r2SCAN meta-GGA predicts that Nb2Rh3Ir3 (space group Pmmm, orthorhombic) has a ħω_p (intraband, unscreened) of 5.50 eV, a minimum Drude plasma frequency over polarization directions of 5.14 eV, a lowest plasmon energy of 9.59 eV, a solar absorptance αs (opaque) of 37 %, a visible light transmittance of a 10 nm film of 8 % and a width of the hyperbolic region of 0.00 eV.
r2SCAN+U gives Li2FeRh3O8 (space group R-3m) a ħω_p (intraband, unscreened) of 0.95 eV, a minimum Drude plasma frequency over polarization directions of 0.66 eV, a lowest plasmon energy of 1.29 eV, a width of the transparency window above the plasmon of 1.13 eV, a solar absorptance αs (opaque) of 78 % and a visible light transmittance of a 10 nm film of 81 %.
r2SCAN meta-GGA gives LaRh2Ge (space group Cmcm, orthorhombic) a ħω_p (intraband, unscreened) of 3.06 eV, a minimum Drude plasma frequency over polarization directions of 2.44 eV, a lowest plasmon energy of 12.87 eV, a solar absorptance αs (opaque) of 45 %, a visible light transmittance of a 10 nm film of 22 % and a width of the hyperbolic region of 0.00 eV.
r2SCAN meta-GGA gives WSb2S (space group C2/m) a ħω_p (intraband, unscreened) of 3.46 eV, a minimum Drude plasma frequency over polarization directions of 0.81 eV, a lowest plasmon energy of 18.85 eV, a solar absorptance αs (opaque) of 53 %, a visible light transmittance of a 10 nm film of 31 % and a width of the hyperbolic region of 0.29 eV.